Calculated properties

silver cobalt antimonide (Ag₂CoSb) [Fm3̄m] by PET-OMat-S (machine-learned potential) (remark: not the ground state) => lowest optical phonon at the zone centre (negative if imaginary) 45.72 cm⁻¹